{"formula": "Ga4Al2PSb3As2", "sg": "P1", "xc": "HSE06", "atomic volume [Å³ per atom]": 25.3}